Crystal; System; Functional; Remark; Energy of the transition state relative to the neutral passivated site alone and H2O in the gas [eV]; Energy of the final state relative to the neutral passivated site alone and H2O in the gas [eV]
Si_2O≡Si dangling bond near the Si(001)/HfO2 interface; 0.4 Å into the Si from interface 1, the upper (001) face of Si against HfO2, total charge 0, reaction: Si-H + H2O → Si-OH + H2; HISS; "one path at one site in one model; not checked against measurements"; 1.58; -0.59